Task: estimate the r²SCAN result for CdZn4S5 [R3m] (on the lattice of CdZn4Se5) (remark: without LO-TO splitting).
Answer: maximum zone-center phonon frequency (no LO-TO splitting) 289 cm^-1

Task: estimate the SevenNet-0 (machine-learned potential) result for RuNiCu [P4mm] (remark: without LO-TO splitting).
Answer: maximum zone-center phonon frequency (no LO-TO splitting) 273 cm^-1

Q: What does r²SCAN give for LaTi₂GaC [P4/mmm, tetragonal]?
A: The ρ_calc is 5.506 g cm⁻³, the mean nearest-neighbour (NN) spacing is 2.419 Å, the lattice parameter along the a axis is 4.326 Å, the c is 5.098 Å and the average distance from the Ga site to its 12 nearest neighbors is 3.248 Å.

Task: estimate the PBEsol result for TiBiS2 [P-6m2].
Answer: total magnetic moment per atom 0.09 μB per atom

Q: What does SCAN+rVV10 give for KRbRuS₂Cl₄ [I-4m2, tetragonal]?
A: The heat of formation is -1.11 eV atom⁻¹.

Q: What does BEEF-vdW give for CsIBr₂ [P6₃/mmc, hexagonal] (remark: doubtful: it relaxed to a cell whose proportions differ from the given one's by over 8%)?
A: The volume per atom is 64.4 Å³ per atom.

Q: What does MS-B86bl give for Mo₂MnVPt₄ [Cmmm, orthorhombic] (on the lattice of Ta2MnVPt4) (remark: doubtful)?
A: The total magnetic moment per atom is 0.32 μB per atom.

Task: estimate the LDA result for K2CaZrS4 [P2/m].
Answer: heat of formation -1.85 eV atom⁻¹

Task: estimate the HSEsol result for AgSO₃ [P2₁/m, monoclinic] (remark: doubtful).
Answer: hole effective mass (harmonic mean over directions) 2.017 mₑ

Task: estimate the PBEsol result for CsKAuAs [Ama2, orthorhombic].
Answer: transverse acoustic velocity vT in polycrystalline form 1.093 km/s and θD from the mean sound velocity 114.8 K

Task: estimate the r²SCAN result for ZnAlSbTe [R3m, rhombohedral] (+1% uniaxial strain along [1-100]).
Answer: theoretical band gap 1.56 eV

Task: estimate the PBEsol result for ScTiNi₄ [F-43m, cubic].
Answer: lowest Γ-point phonon frequency excluding acoustic modes (imaginary reported as negative) 64.72 cm^-1

Task: estimate the optPBE-vdW result for Bi₂Sb₂SSeTe₄ [Cm, monoclinic] (+2% uniaxial strain along [001]).
Answer: volume per atom 33.0 Å³ per atom

Task: estimate the mBEEF result for TaCoNiCu [Pmmm, orthorhombic].
Answer: volume per atom 12.1 Å³ per atom

Q: What does HSE06 give for CuPdP [P4/nmm, tetragonal]?
A: The theoretical band gap is 0.00 eV.

Task: estimate the LDA result for Ba₂PtAu [Amm2, orthorhombic] (at 3 GPa).
Answer: electronic DOS in a window of about ±0.2 eV centered on the Fermi energy 0.534 states/eV per atom and mean Fermi speed 5.318 10⁵ m/s

Q: What does PBEsol give for InGa2B2As5 [R3m]?
A: The Voigt–Reuss–Hill shear modulus is 44.04 GPa, the Hill Young's modulus EH is 111.2 GPa, the C11 is 126.5 GPa, the C12 is 47.67 GPa, the C13 is 43.67 GPa and the C33 is 189.9 GPa.

Task: estimate the HSE06 result for TiIrCoAl [F-43m, cubic].
Answer: total magnetic moment per atom 0.25 μB per atom

Task: estimate the r²SCAN result for Pd₅In [R32, rhombohedral].
Answer: lowest Γ-point phonon frequency excluding acoustic modes (imaginary reported as negative) 76.80 cm^-1

Task: estimate the PBEsol result for BaVNiP₂ [I-4m2, tetragonal] (+0.8% biaxial strain in the (110) plane).
Answer: volume per atom 18.9 Å³ per atom

Task: estimate the PBEsol+SOC result for kesterite Cu₂NiSnS₄.
Answer: total magnetic moment per atom 0.15 μB per atom

Task: estimate the PBEsol result for Heusler TiCo₂Al [Fm-3m, cubic] (+2.4% biaxial strain in the (001) plane).
Answer: lowest Γ-point phonon frequency excluding acoustic modes (imaginary reported as negative) 204.9 cm^-1

Task: estimate the r²SCAN result for AuInAg2 [P4mm].
Answer: electronic DOS in a window of about ±0.2 eV centered on the Fermi energy 0.322 states/eV per atom

Q: What does Stillinger-Weber (force field) give for Zn₄S₂SeTe [P3m1, trigonal]?
A: The C44 is 28.62 GPa, the Voigt-Reuss-Hill Poisson ratio ν_VRH is 0.336, the longitudinal acoustic velocity (polycrystalline average) is 5.508 km/s, the transverse acoustic velocity vT in polycrystalline form is 2.736 km/s and the θD from the mean sound velocity is 321.8 K.

Q: What does PET-OMat-S (machine-learned potential) give for PbZn₄S₃Se₂ [C2/m, monoclinic]?
A: The volume per atom is 20.5 Å³ per atom.

Task: estimate the HSE06 result for Cs₂PbCl₆ [P-3m1, trigonal] (remark: without LO-TO splitting).
Answer: maximum zone-center phonon frequency (no LO-TO splitting) 274 cm^-1

Task: estimate the SOGGA result for CaGeC [P4/nmm] (remark: doubtful: it includes the strain energy of another functional's geometry).
Answer: heat of formation 0.20 eV atom⁻¹

Q: What does r²SCAN give for Au₂CuSbSe₄ [I-42m, tetragonal] (at 1.5 GPa)?
A: The volume strain εV is -2.239 %.

Q: What does MACE-MPA-0 (machine-learned potential) give for Sc₂MnAgC [P4/mmm, tetragonal] (+1.5% uniaxial strain along [001])?
A: The volume per atom is 16.0 Å³ per atom.

Task: estimate the PBEsol result for CaRhSn₃ [I4mm, tetragonal].
Answer: K0 73 GPa

Task: estimate the PBEsol result for CdHg₂ZnS₄ [Cm, monoclinic] (-1.5% uniaxial strain along [100]) (remark: without LO-TO splitting).
Answer: maximum zone-center phonon frequency (no LO-TO splitting) 316 cm^-1

Q: What does PET-OMat-S (machine-learned potential) give for CaCo₂BP [I4mm, tetragonal]?
A: The Voigt–Reuss–Hill shear modulus is 66.54 GPa, the Hill Young's modulus EH is 161.3 GPa, the C11 is 234.1 GPa, the C12 is 74.62 GPa, the C13 is 52.61 GPa and the C33 is 97.84 GPa.